Within PET-OMAD-S (machine-learned potential), the (11-20) surface of rhombohedral Zr3TaC2N2 (R-3m) (8.0 Å thin film) is found to have a surface energy of 3.19 J/m2. The (010) surface of orthorhombic ScAuSnS2Se (Cmcm) (7.0 Å thin film) was studied in GGA-PBEsol, where its surface energy equals 0.30 J/m2. Within HSE, the (100) surface of tetragonal YCo4Sn2Ge4 (I-42m) (9.8 Å thin film) (remark: doubtful: it includes the strain energy of another functional's geometry) is found to have a surface energy of 1.60 J/m2. Within GGA-PBEsol, the (100) surface of orthorhombic Sr3Zn2Sn2 (Immm) (11.4 Å thin film) is found to have a surface energy of 0.85 J/m2. The (110) surface of tetragonal MgHf4Zn5 (P4/mmm) (4.6 Å thin film) was studied in HSE (remark: doubtful: it includes the strain energy of another functional's geometry), where its surface energy equals 1.62 J/m2. Within r2SCAN+rVV10, the (100) surface of inverse perovskite Ba3GeO (Pnma) (3.8 Å thin film) is found to have a surface energy of 0.64 J/m2. Within MEAM (force field), the (110) surface of tetragonal Mn4Co3Ni (P4/mmm) (8.0 Å thin film) is found to have a surface energy of 1.50 J/m2. The (001) surface of monoclinic FeTeO3F (P21/c) (18.5 Å thin film) was studied in PET-OMat-S (machine-learned potential) (remark: not the ground state), where its surface energy equals 1.22 J/m2. Within r2SCAN+SOC, the (100) surface of tetragonal PdPtGe (P4/nmm) (3.8 Å thin film) is found to have a surface energy of 1.31 J/m2. The (110) surface of Hf4CuZn3 (P4/mmm) (9.1 Å film) was studied in PET-OMAD-S (machine-learned potential), where its surface energy equals 1.87 J/m2. Within GGA-PBEsol, the (001) surface of monoclinic Ca2RhF8 (C2/m) (8.5 Å thin film) is found to have a surface energy of 0.43 J/m2. The (11-20) surface of rhombohedral In2TeSe (R-3m) (8.5 Å thin film) was studied in DFT-LDA (remark: doubtful: it includes the strain energy of another functional's geometry), where its surface energy equals 0.46 J/m2. The (11-20) surface of trigonal Rb2NaMnH6 (P-3m1) (11.9 Å thin film) was studied in revTPSS (remark: doubtful: it includes the strain energy of another functional's geometry), where its surface energy equals 0.24 J/m2. Within GGA-PBEsol, the (11-20) surface of SrPtSb (P-6m2) (11.3 Å film) is found to have a surface energy of 0.96 J/m2. The (110) surface of orthorhombic Nb2CN (Cmc21) (4.1 Å thin film) was studied in GGA-PBEsol, where its surface energy equals 2.66 J/m2. The (110) surface of cubic ZrPtZnIn (F-43m) (6.9 Å thin film) was studied in r²SCAN, where its surface energy equals 1.12 J/m2.